First-principles data

The etch step *NH2 + *NH → *N + NH3(g) (NH3 forming from NH2 and a neighbouring NH; once the site has reacted with 3 HBr) on bare TiN(100) (1.16 nm² cell) was studied in r²SCAN+rVV10 (remark: the initial surface may have a lower form; the reference surface relaxed to a lower form), where its zero-point correction to the reaction energy (to the separated products) equals -0.06 eV.